| crystal | symmetry | system | functional | remark | result |
|---|---|---|---|---|---|
| AlB7P8 | P-6m2 | under 6 GPa | PBE+D3(BJ) | - | relative volume variation -12.15 % |
| HfZrSiPd | Pm | constrained to the HfZrSiGe lattice | rev-vdW-DF2 | - | average DOS within approximately ±0.2 eV of the Fermi level 0.748 states/eV per atom |
| lead zinc selenide (PbZnSe2) | P3m1 | - | HSE06@PBE | - | calculated lowest direct bandgap 1.870 eV |
| ordered Ga0.75Al0.25P | P-4m2 | constrained to the Ga3AlAs4 lattice | PBE | - | arithmetic mean of the Voigt and Reuss shear moduli 42.83 GPa; polycrystalline Young's modulus (Hill) 95.57 GPa; elastic stiffness c11 103.5 GPa; elastic stiffness c12 2.30 GPa; elastic stiffness c13 19.04 GPa |
| vanadium lead sulfide (VPbS2) | P63/mmc | (11-20) plane strained biaxially by -3% | r2SCAN | - | E(ε) − E(0) 24.20 meV atom⁻¹; half-trace of the in-plane stress tensor (compression negative) -6.446 GPa |
| tin zirconium sulfide (Sn2ZrS6) | P-3m1 | - | PBE+D3(BJ) | doubtful | orientationally averaged effective hole mass (harmonic average) 0.715 m_e |
| A15 triniobium aluminide | Pm-3n | - | LDA | doubtful: the average over energy may be far from the value at the Fermi level itself, and can even change the other way | average DOS within approximately ±0.2 eV of the Fermi level 1.603 states/eV per atom |
| GaAl2P3 | I-4m2 | on the lattice of GaAl2As3 | r2SCAN | - | calculated lowest direct bandgap 2.034 eV |
| rhombohedral tungsten disulfide | - | (0001) plane strained biaxially by -1.5% | r2SCAN+D3(BJ) | - | εs 10.6 |
| aluminum niobate | P-4m2 | - | PBEsol | - | volume per atom 9.7 Å³ per atom |
| scandium indium gallium nitride (Sc2InGa2N5) | R-3m | - | PET-OMat-S (machine-learned potential) | - | minimum optical phonon frequency ω_min at the Γ point (imaginary modes negative) -138.3 cm⁻¹ |
| 2H-molybdenum ditelluride | P63/mmc | +2% uniaxial deformation along [11-20], cell otherwise fixed | rev-vdW-DF2 | - | E(ε) − E(0) 3.567 meV atom⁻¹; σ_uniaxial (tensile > 0) 2.296 GPa |
| gold copper arsenide (AuCuAs) | P4/nmm | - | PET-OMat-S (machine-learned potential) | - | E_form 0.15 eV per atom |
| hafnium tantalum niobium silicide (HfTaNbSi3) | I4mm | - | SevenNet-l3i5 (machine-learned potential) | - | E_form -0.37 eV per atom |
| intermetallic Fe2RuPb | Fm-3m | constrained to the Fe2RuGa lattice | PBEsol | - | mean distance to the closest neighbouring atom 2.523 Å; average Pb-site bond length (8 nearest neighbors) 2.523 Å |
| MgMnO3 | R-3 | - | PBE | - | calculated bandgap energy 1.95 eV |